Within DFT-r2SCAN, TaMoN2 (P3m1) is found to have a density of states within about 0.4 eV of the Fermi level of 0.315 states/eV per atom.

Within DFT-r2SCAN, the (010) surface of orthorhombic BaCl2 (Pnma) (9.4 Å film) is found to have a surface energy of 0.32 J/m2.

Within AM05, the (10-10) surface of wurtzite BeO (P63mc) (4.7 Å film) is found to have an ionization energy of 7.41 eV.

Within DFT-PBEsol, Pt3PdGeSi3 (Pm) is found to have a lattice constant a of 5.618 Å, a lattice constant b of 3.591 Å, a lattice constant c of 6.017 Å and a β of the conventional cell of 90.12 °.

AgPS3 (C2/m) was studied in PBE+D3(BJ) (remark: doubtful: it includes the strain energy of another functional's geometry), where its energy of formation equals -0.20 eV/atom.

the indium aluminum gallium nitride In3Al2GaN6 (P31m) was studied in rSCAN, where its hole mass (harmonic mean over directions) equals 0.434 m_e.

VFe2CoN (Pmmm) was studied in DFT-PBEsol (remark: doubtful), where its volume equals 10.3 Å³/atom.

Within DFT-PBEsol, the (11-20) surface of KScO2 (R-3m) (6.4 Å film) is found to have an electron affinity of 1.13 eV.